* elementary step AlH<sub>2</sub>* → AlH* + H* on the Al/Cu-terminated θ-CuAl<sub>2</sub>(101) surface: rev-vdW-DF2 (remark: this method puts whole depositions too far uphill) reaction energy E<sub>rxn</sub>, non-interacting separate adsorbates -0.13 eV
* step Rh(acac)(CO)<sub>2</sub>* → Rh(CO)<sub>2</sub>* + acac* on an Rh(111) slab carrying 3.8 preadsorbed CO per nm², 1.57 nm² cell, acac: acetylacetonate: rev-vdW-DF2 (remark: this method missed its lab check on clean surfaces' barriers) activation energy from the adsorbed reactant 1.03 eV, energy of the activated complex relative to the reactant in the gas phase -2.48 eV, difference in gas-referenced transition-state energy between the covered and clean surfaces (covered − clean) -0.16 eV
* silicon (100) (clean p(2×2) buckled-dimer starting surface, added chlorine coverage 10.2 nm⁻²), one impact of a neutral 15 eV Ar atom, polar angle 0°, aim 0.1 Å from highest Si, trajectory clearing Cl at 1.0 Å above the top by 1.85 Å and Si at the top by 0.10 Å, T<sub>slab</sub> = 0 K, depth origin at the host's highest atom, positive downward: r2SCAN molecular dynamics (remark: one trajectory, not a mean) ΔE<sub>pot</sub> at 70.7 fs 8.23 eV, ΔE<sub>pot</sub> at 94.7 fs 8.44 eV, ΔE<sub>pot</sub> at 118.7 fs 7.52 eV, ΔE<sub>pot</sub> at 160.7 fs 8.55 eV, ΔE<sub>pot</sub> at 496.7 fs 6.59 eV
* O_i near the SiO<sub>2</sub>/Si-strained Si<sub>0.75</sub>Ge<sub>0.25</sub>(001) interface, interface 1, 1.9 Å into a-SiO<sub>2</sub>, charge +1: bonded to 1 Ge + 2 Si, charge -2: bonded to 2 Si: HISS (remark: one site in one model; one charge is only metastable; the same calculation in HSE06 missed its lab check) 0/-1 CTL relative to the Si<sub>0.75</sub>Ge<sub>0.25</sub> VBM 2.55 eV
* anatase TiO2 (I41/amd), Sc on Ti's site: HSE06 (remark: a further charge may be stable; not checked against measurements) highest stable defect charge state 1 e
* SiH<sub>2</sub>I<sub>2</sub>* dissociation to SiHI<sub>2</sub>* and H* on Mo/Si-terminated t-MoSi<sub>2</sub>(110): harmonic transition-state theory on r2SCAN+rVV10//rev-vdW-DF2 (remark: the same calculation in rev-vdW-DF2 missed its lab check on barriers; it probably has a faster way to split) log10(k<sub>1</sub>/s⁻¹), forward step, T = 200 °C 6.6, log10(k<sub>1</sub>/s⁻¹), forward step, T = 300 °C 7.7, log10(k<sub>1</sub>/s⁻¹), forward step, T = 400 °C 8.4, log10 of the reverse rate coefficient in s⁻¹ per surface site at 300 °C, for unit coverages of the reacting species 7.3, log10 of the reaction probability per gas-surface collision at 300 °C 0.0
* (101)-oriented alpha-cristobalite SiO<sub>2</sub> with 4.9 Q3 Si-OH surface sites per nm², band of the symmetric C-H stretch of CH3 bonded to C (one mode per cell) at the reacting site after the step O-MoCl4* + AlEt3 → O-MoEtCl3* + AlEt2Cl (earlier: MoCl5 binds at O-H and loses Cl as HCl), in-plane cell area of 1.6 nm²: rev-vdW-DF2 (remark: such values missed their lab check in r2SCAN+rVV10; the product may have lower forms) harmonic frequency 2929 cm-1
* adsorbate-free Mo(110), band of the antisymmetric Mo-N stretch of NH2 bonded to two Mo (2 modes per cell) at the reacting site after the step N2H4 → NH2* + NH2* (N2H4 dissociates at its N-N bond), in-plane cell area of 1.1 nm²: r2SCAN+rVV10 (remark: not checked against measurements; the product may have lower forms) per-cell infrared absorption intensity for light polarized normal to the surface 0.0 km/mol
* Al<sub>3</sub>Y (P6<sub>3</sub>/mmc), interstitial Y (Y<sub>i</sub>): PBEsol (remark: the same calculation in r2SCAN missed its lab check on diffusion in compounds; a lower path may exist) E<sub>m</sub> (∥ c) from the lowest metastable minimum on the path 1.15 eV
* disilicon dinitride oxide (Si<sub>2</sub>N<sub>2</sub>O) (Cmc2<sub>1</sub>), substitutional Bi on the Si site (Bi<sub>Si</sub>), charge -2, spin 1/2, about C1 symmetry, nucleus: O with 2 Si at 1.61 to 1.66 Å, 5.27 Å from the atom with the most spin: r2SCAN on HSE06 geometries (remark: this charge is never the stable one; in a test radical the isotropic part was over 25% off the all-electron value) isotropic part of the ¹⁷O hyperfine tensor -5.75 MHz, anisotropic ¹⁷O hyperfine coupling constant b (A∥ = a + 2b) -1.21 MHz
* aminated m-HfO<sub>2</sub>(001) surface with bridging NH<sub>2</sub> and bridging OH coverages of 3.8 and 3.8 nm⁻², respectively, N atom (in C8H25N4Sn; bonded to 2 C and Sn; one of 2 alike) of reacted Sn(NMe2)4 (turned into C8H25N4Sn (with H from the slab, on Hf and N)), adsorption density 0.95 nm⁻²: HSE06 ΔSCF on r2SCAN+rVV10 geometries (remark: not checked against measurements; the surface is metastable, as it has a lower form; other products may be lower) ΔE<sub>B</sub>(N 1s) vs. gas-phase Sn[N(CH3)2]4 (N bonded to 2 C and Sn) -1.33 eV
* monoclinic zirconia, substitutional Ru on the Zr site (Ru<sub>Zr</sub>), charge +1, spin 3/2, about C1 symmetry, nucleus: Zr with 7 O at 2.04 to 2.25 Å, 3.2 Å from the atom with the most spin: PBEsol on HSE06 geometries (remark: hardly checked against measurements for such a metal; the isotropic part is numerically unsure by about 3 MHz; the isotropic part lacks core polarization) ⁹¹Zr isotropic hyperfine coupling constant -8.09 MHz